First-principles data

Task: estimate the r2SCAN result for ZnIn12Bi3 (P4/mmm).
Answer: unscreened free-electron (Drude) plasma energy 6.12 eV, smallest principal value of unscreened ħω_p 6.07 eV, lowest plasmon frequency 11.13 eV, −ε′/ε″ (633 nm) 1.3, solar absorptance αs (opaque) 16 % and daylight transmittance of a 10 nm film 13 %

Task: estimate the r²SCAN+rVV10 result for Mn2Se2S (R-3m).
Answer: magnetic moment 1.6 μ_B/atom

Task: estimate the r²SCAN+rVV10 result for Pt3Au3Te8 (R-3m).
Answer: nearest-neighbour Pt–Te distance 2.70 Å and nearest-neighbour Au–Te distance 2.71 Å

Q: What does r2SCAN give for CaNiAs2 (I4/mmm)?
A: The Ca 3d partial density of states at the Fermi level per eV per Ca atom is 0.29, the Ni 3d partial density of states at the Fermi level per eV per Ni atom is 0.71, the As 4s partial density of states at the Fermi level per eV per As atom is 0.019 and the As 4p partial density of states at the Fermi level per eV per As atom is 0.43.

Q: What does r²SCAN+rVV10 give for Sn2SBrCl (P2/c)?
A: The E_hull is 78 meV per atom, the E_coh is 3.31 eV atom⁻¹, the D_calc is 4.27 g/cc and the E_form (SOC) is -0.743 eV atom⁻¹.

Q: What does r2SCAN give for ScRh6Ir (Fm-3m)?
A: The shear modulus is 144 GPa, the elastic modulus is 365 GPa, the Poisson ratio is 0.26, the D_calc is 12.5 g/cc, the modulus of hydrostatic compression is 258 GPa and the universal elastic anisotropy index is 0.38.

Task: estimate the r²SCAN+rVV10 result for C4H24B2MgN4 (P21212).
Answer: 44 component of the elastic stiffness tensor in Voigt notation 4.9 GPa, 55 component of the elastic stiffness tensor in Voigt notation 8.2 GPa and 66 component of the elastic stiffness tensor in Voigt notation 5.8 GPa

Task: estimate the r2SCAN result for Ta4ZnSiC2 (P-6m2).
Answer: imaginary part of the dielectric constant due to interband transitions at 3 eV 13 and imaginary part of the dielectric constant due to interband transitions at 5 eV 9.6